{"formula": "karelianite (V₂O₃)", "case": "(0001) face, 4.7 Å slab", "xc": "RPBE", "mean density of states in a window of roughly ±0.2 eV centred on E_F [states/eV per atom]": 0.619, "spin polarization ratio near the Fermi energy [%]": 95.49, "maximum spin magnetic moment on a single atom [μB]": 1.916}
{"formula": "CoPd (101̄0)", "sg": "R3̄m, no. 166", "case": "3.8 Å slab", "xc": "DFT-PBE", "mean density of states in a window of roughly ±0.2 eV centred on E_F [states/eV per atom]": 1.372, "spin polarization ratio near the Fermi energy [%]": -78.43, "maximum spin magnetic moment on a single atom [μB]": 2.112}
{"formula": "Pt₂GeSi (001)", "sg": "P2₁/c, no. 14", "case": "3.7 Å slab", "xc": "DFT (LDA)", "mean density of states in a window of roughly ±0.2 eV centred on E_F [states/eV per atom]": 0.569}
{"formula": "RhNiAs", "sg": "P4/nmm", "case": "(100) surface, 3.6 Å film", "xc": "DFT (LDA)", "mean density of states in a window of roughly ±0.2 eV centred on E_F [states/eV per atom]": 0.848}
{"formula": "WC-type VN", "sg": "P-6m2", "xc": "DFT (LDA)", "remark": "doubtful", "mean density of states in a window of roughly ±0.2 eV centred on E_F [states/eV per atom]": 0.161}
{"formula": "CdAl₅", "sg": "P2/m, no. 10", "xc": "WC", "mean density of states in a window of roughly ±0.2 eV centred on E_F [states/eV per atom]": 0.390}
{"formula": "TaMoS₄", "sg": "Pm, no. 6", "case": "atomically thin sheet, 2L", "xc": "optB88-vdW", "remark": "doubtful: the average over energy may be far from the value at the Fermi level itself, and can even change the other way", "mean density of states in a window of roughly ±0.2 eV centred on E_F [states/eV per atom]": 0.431}
{"formula": "NiSi (010)", "sg": "Pmmn, no. 59", "case": "6.6 Å slab", "xc": "DFT (LDA)", "mean density of states in a window of roughly ±0.2 eV centred on E_F [states/eV per atom]": 0.352}
{"formula": "CaInAl2As", "sg": "P3m1", "case": "(11-20) surface, 8.8 Å film", "xc": "DFT-PBE", "remark": "doubtful", "mean density of states in a window of roughly ±0.2 eV centred on E_F [states/eV per atom]": 0.335}
{"formula": "PtCu₅ (100)", "sg": "C2/m, no. 12", "case": "5.2 Å slab", "xc": "DFT-PBEsol", "mean density of states in a window of roughly ±0.2 eV centred on E_F [states/eV per atom]": 0.430}
{"formula": "ZrTiN₂ (110)", "sg": "P4/mmm, no. 123", "case": "8.8 Å slab", "xc": "DFT (LDA)", "mean density of states in a window of roughly ±0.2 eV centred on E_F [states/eV per atom]": 0.432}
{"formula": "Nb5Te4", "sg": "I4/m", "case": "(001) surface, 3.6 Å film", "xc": "DFT-r2SCAN", "mean density of states in a window of roughly ±0.2 eV centred on E_F [states/eV per atom]": 0.517}
{"formula": "fluorite-type NiSi₂ (110)", "case": "11.4 Å slab", "xc": "DFT-PBE", "mean density of states in a window of roughly ±0.2 eV centred on E_F [states/eV per atom]": 0.260}
{"formula": "TaRe₂ (110)", "sg": "I4/mmm, no. 139", "case": "6.7 Å slab", "xc": "DFT-PBE", "mean density of states in a window of roughly ±0.2 eV centred on E_F [states/eV per atom]": 0.927}
{"formula": "half-Heusler LiInSn (110)", "case": "7.1 Å slab", "xc": "DFT-PBEsol", "mean density of states in a window of roughly ±0.2 eV centred on E_F [states/eV per atom]": 0.209}
{"formula": "MnP-type PtGe (100)", "case": "11.7 Å slab", "xc": "DFT-PBE", "mean density of states in a window of roughly ±0.2 eV centred on E_F [states/eV per atom]": 0.340}